Computed values

C on N's site next to Cd on Ga's site in wurtzite GaN [P63mc] was studied in HSE06 (remark: shallow levels aren't counted), where its lowest stable charge equals -2 e.

Within HSE06, the Sr–vacancy complex (Sr_Hf–V_O) in ferroelectric orthorhombic HfO2 (remark: shallow levels aren't counted) is found to have a lowest stable charge of -4 e.

The Ca–Si complex (Ca_Zr–Si_Zr) in monoclinic ZrO2 was studied in HSE06 (remark: some electrons of Ca_Zr–Si_Zr(-3) may be the host's own; shallow levels aren't counted), where its lowest stable charge equals -3 e.

The B–Ge complex (B_Si–Ge_Si) in β-Si3N4 was studied in HSE06 (remark: some electrons of B_Si–Ge_Si(-3) may be the host's own; shallow levels aren't counted), where its lowest stable charge equals -3 e.

Within HSE06, Ga on Si's site next to a vacancy of Si in 4H-SiC [P63mc] (remark: Ga_Si–v_Si(-4) may not be converged; Ga_Si–v_Si can rearrange into a lower defect; shallow levels aren't counted) is found to have a lowest stable charge of -4 e.

Within HSE06, Sc on Hf's site next to Si on Hf's site in HfZrO4 [Pc] (an ordered alloy) (remark: some electrons of Sc_Hf–Si_Hf(-3) may be the host's own; shallow levels aren't counted) is found to have a lowest stable charge of -3 e.

The C–Cl complex (C_Al–Cl_O) in α-Al2O3 was studied in HSE06 (remark: C_Al–Cl_O(-4) can rearrange into a lower defect; C_Al–Cl_O(-4) has rearranged away from the named sites; C_Al–Cl_O(-4) may not be converged; C_Al–Cl_O can rearrange into a lower defect; shallow levels aren't counted), where its lowest stable charge equals -4 e.

The Zr–Na complex (Zr_Si–Na_i) in α-quartz SiO2 was studied in HSE06 (remark: the host may rearrange around Zr_Si–Na_i(-1); shallow levels aren't counted), where its lowest stable charge equals -1 e.

Al on La's site next to Zr on La's site in hexagonal La2O3 [P-3m1] was studied in HSE06 (remark: shallow levels aren't counted), where its lowest stable charge equals -1 e.

Within HSE06, the Al–vacancy complex (Al_Zn–V_Ga) in ZnGaInO4 [P2/m, No. 10] (atomically ordered alloy) (remark: Al_Zn–v_Ga(-2) can rearrange into a lower defect; Al_Zn–v_Ga can rearrange into a lower defect; shallow levels aren't counted) is found to have a lowest stable charge of -2 e.